Calculated properties

MS2 gives trigonal TaMoN2 (P-3m1) an electronic density of states near the Fermi level (within about 0.4 eV) of 0.388 states/eV per atom. PBEsol gives the (11-20) surface of TaNbN (P3m1) (6.2 Å film) a surface energy γ of 3.0 J m-2. PBEsol predicts that Te substituting for I in Cu3AgI4 (P-43m) (6.25% Te) has a lattice constant a of 6.048 angstrom and a volume change per atom of -0.464 %. PBEsol predicts that the (100) monoclinic Hf2GeSi3 surface (C2) (8.8 Å film) has an electronic density of states near the Fermi level (within about 0.2 eV) of 0.435 states/eV per atom.